Computed values

- Pd-Pt-Zn compound PdPtZn in Cm: r2SCAN Fermi-level DOS including spin-orbit effects 0.43 per eV per atom
- rubidium copper fluoride Rb3Cu2F6 in I4/mmm: r2SCAN+U Js 0.063 T, spin polarization of the density of states at the Fermi level -100 %
- cesium yttrium plutonium selenide Cs3Y2PuSe6 in C2/m: r2SCAN+rVV10 shifted to the HSE06 gap zero-frequency electronic refractive index 2.15, ε_inf 4.62, n(589 nm) 2.23, zero-frequency electronic birefringence Δn(0) 0.088, optical anisotropy Δn (589 nm) 0.115, photon energy hν at the 1 per micron onset of direct absorption 2.85 eV
- lithium palladium gallium fluoride LiPdGaF6 in P-31c: r2SCAN valence-band separation Ev1 − Ev2 within the VBM spin channel 0.00 eV
- Ti6Ge2Si in P-62m: r2SCAN principal component of the electric field gradient at the germanium site 8.18 ×10²¹ V/m², ηQ(Ge) 0.00, abs(CQ) for Ge 38.8 MHz, highest ν_NQR(Ge) 6.46 MHz, principal component of the electric field gradient at the silicon site -1.61 ×10²¹ V/m², ηQ(Si) 0.00
- lithium palladium hydride Li2PdH4 in I4/mmm: r2SCAN electron effective mass 0.36 m0
- KCdBr2F in P2_1/m: HSE06 calculated band-gap energy 4.45 eV
- NbRuPtZn in I-4m2: r2SCAN density of states at the Fermi level 0.34 per eV per atom
- TlSO2Br in Pmmn: r2SCAN+rVV10 electron effective mass along the a axis 0.35 m0, b-axis electron effective mass 3.7 m0, electron effective mass along the c axis 4.5 m0
- Rb2Pt(IO3)6 in R-3: r2SCAN calculated smallest direct gap including spin–orbit coupling (SOC) 2.78 eV
- sodium chromium neptunium sulfide Na3CrNp2S6 in C2/m: r2SCAN absolute local spin moment on Cr including SOC 3.10 Bohr magnetons, absolute local spin moment on Np including SOC 3.42 Bohr magnetons, net spin moment μS from a spin-orbit calculation 10.75 μB per formula unit
- C14H42CdN4O16 in C2: r2SCAN + spin-orbit coupling hole-band spin splitting 0.00 meV, conduction-electron spin splitting 0.00 meV
- WRe3Be8 in P3m1: r2SCAN ratio of absorption cross-section to particle volume for a small sphere suspended in water at wavelengths of 400 to 700 nm 12 μm²/μm³, ratio of absorption cross-section to particle volume for a small sphere suspended in water at wavelengths of 700 to 1350 nm 4.7 μm²/μm³
- rubidium lanthanum palladium hydride RbLaPd2H6 in C2/c: HSE06 calculated band-gap energy 1.49 eV
- CsHo2Ag3Te5 in Cmcm: r2SCAN+rVV10 B/G ratio 1.98, vl 3.06 km/s, transverse sound velocity 1.68 km/s, Debye-averaged speed of sound 1.87 km/s, T_Debye 178 K, amorphous limit of the lattice thermal conductivity 0.36 W/(m·K)
- Mn-Fe compound Mn3Fe in P4/mmm: r2SCAN Js 1.31 T, spin polarization of the density of states at the Fermi level -24 %
- KNaCe2S4 in Imma: r2SCAN+rVV10 abs(CQ) for Na 0.409 MHz, highest ν_NQR(Na) 0.207 MHz
- Ca2Au4Zn3Sn in P-4m2: r2SCAN ratio of absorption cross-section to particle volume for a small sphere suspended in water at wavelengths of 400 to 700 nm 23 μm²/μm³, ratio of absorption cross-section to particle volume for a small sphere suspended in water at wavelengths of 700 to 1350 nm 3.4 μm²/μm³
- bismuth platinum oxide Bi3PtO7 in C222_1: r2SCAN 2p-projected electron count per O site in the occupied bands 4.9, barycentre of the filled part of the O 2p band referenced to the Fermi energy -3.67 eV
- NaCl-type GdS: r2SCAN imaginary part of the interband dielectric function at 3 eV 1.1, imaginary part of the interband dielectric function at 5 eV 3.9
- Pd-Pt-Cu compound Pd6Pt5Cu in Cmmm: r2SCAN worst-axis ρ0λ 9.07 ×10⁻¹⁶ Ω m²
- lithium rhodium chloride Li2RhCl6 in P2_1/c: r2SCAN formation energy from the elements -1.27 eV/atom
- TlCoCl3 in Pbca: r2SCAN+U electron effective mass 42.00 m0
- PdAgSb4 in P21/c: r2SCAN worst-axis ρ0λ 18.2 ×10⁻¹⁶ Ω m²